According to mBEEF, In-site Pb ($\mathrm{Pb_{In}}$) in InCa$_{5}$ (space group P4/mmm) (1 out of 4) (remark: doubtful: it includes the strain energy of another functional's geometry) has a substitution energy of -0.3 eV.
At the MS-PBEl level, Ga-site Ir ($\mathrm{Ir_{Ga}}$) in L12 GaFe$_{3}$ (1 out of 8) (remark: doubtful: it includes the strain energy of another functional's geometry) shows a substitution energy of 1.6 eV.
At the DFT-r2SCAN level, Sc substituting for Hf in Hf3ZrC2 (space group R-3m) (1 in 12) shows a substitution energy of 0.2 eV.
At the MACE-MPA-0 (machine-learned potential) level, Pd-site Ru ($\mathrm{Ru_{Pd}}$) in InPd (space group Pm$\bar{3}$m) (1 out of 16) shows a substitution energy of 1.0 eV.
According to MACE-MPA-0 (machine-learned potential), Al-site vanadium in B2 AlNi (space group Pm$\bar{3}$m) (1 out of 16) has a substitution energy of 1.5 eV.
At the DFT-PBEsol level, Ge-site P ($\mathrm{P_{Ge}}$) in GeSi$_{7}$ (space group C2/m) (1 out of 6) (remark: doubtful) shows a substitution energy of 0.2 eV.
At the DFT-PBEsol level, Rh-site Ru ($\mathrm{Ru_{Rh}}$) in Cu$_{2}$RhSc (space group P4/mmm) (1 out of 8) shows a substitution energy of 0.8 eV.
According to DFT-HSE06, Sn-site As ($\mathrm{As_{Sn}}$) in SnV$_{3}$ (space group P4/mmm) (1 out of 8) has a substitution energy of -1.4 eV.
At the DFT-PBEsol level, Ge-site As ($\mathrm{As_{Ge}}$) (site 7 of 7) in Ni$_{3}$Pt$_{5}$Ge$_{7}$Si (space group Pm) (1 out of 21) shows a substitution energy of 0.4 eV.
According to DFT-HSE06, Ge substituting for In (site 1 of 3) in In6AlSb7 (space group I-4m2) (1 in 12) (remark: doubtful: it includes the strain energy of another functional's geometry) has a substitution energy of 1.3 eV.
According to MACE-MPA-0 (machine-learned potential), Al-site Ni ($\mathrm{Ni_{Al}}$) (12-fold site) in Al$_{4}$Np (space group C2/c) (1 out of 24) (remark: not the ground state) has a substitution energy of 0.4 eV.
According to rVV10, Se-site As ($\mathrm{As_{Se}}$) (next to 1 Bi and 2 Sb) in Bi$_{3}$Sb$_{3}$Se$_{2}$Te$_{7}$ (space group Cm) (1 out of 6) has a substitution energy of 0.8 eV.